Computed values

perovskite gadolinium indate
functional: DFT-r2SCAN
crystallographic density D_x: 8.05 g/cm³
energy relative to the most stable decomposition products: 26 meV atom⁻¹
cohesive energy (E_coh): 5.75 eV per atom

cesium scandium bromide CsSc2Br6 [C2/m]
functional: r2SCAN+rVV10
magnetic moment: 0.0 Bohr magnetons per atom

CdGa4Sb4Se [Imm2]
functional: the study of doping limits (r2SCAN, against HSE06's band edges)
p-type dopability limit above the valence band edge: -0.39 eV
n-type doping limit (E_CBM − E_F): -0.10 eV
larger of the n-type and p-type doping limits: -0.10 eV

Li3PS4 [Pmn21]
functional: DFT-r2SCAN
crystallographic density D_x: 1.90 g/cm³
energy relative to the most stable decomposition products: -27 meV atom⁻¹
cohesive energy (E_coh): 3.57 eV per atom